MACE-MPA-0 (machine-learned potential) gives a neutral Se-on-Te antisite in Pb4S2SeTe (space group R3m) (32-atom cell, from the pure elements) an E_form of -0.27 eV.

PBEsol predicts that the neutral O vacancy (next to 3 Al and 1 Mg) in Al4CdMgO8 (space group F-43m, #216) (28-atom cell, from the pure elements) has an E_form of 6.78 eV.

MACE-MPA-0+D3(BJ) (machine-learned potential) gives neutral Li at an interstitial site in B4 magnesium monoxide (48-atom cell, O-rich) an E_form of -0.04 eV.

PET-OMAD-S (machine-learned potential) predicts that neutral S on the Se site in Cd2SSe (space group R3m, #160) (28-atom cell, from the pure elements) has an E_form of -0.15 eV.

PBE+D3(BJ) predicts that neutral S on the Ga site (site 3 of 4) in Ga4TeSe2S (space group P3m1, #156) (32-atom cell, from the pure elements) (remark: doubtful) has an E_form of 2.02 eV.

r²SCAN+rVV10 gives neutral O at an interstitial site in germanium(IV) selenide (GeSe2) (space group P-3m1, #164) (27-atom cell, Se-rich) (remark: doubtful: it includes the strain energy of another functional's geometry) an E_form of -0.86 eV.

MACE-MPA-0 (machine-learned potential) predicts that a neutral C-on-N antisite in Ta6CN2 (space group P-31m) (27-atom cell, from the pure elements) has an E_form of 0.92 eV.

PBEsol gives the neutral Li vacancy (next to 5 Li, 3 N and 1 O) in Nb2Li16N8O (space group R-3, #148) (27-atom cell, from the pure elements) (remark: doubtful: it includes the strain energy of another functional's geometry) an E_form of 2.58 eV.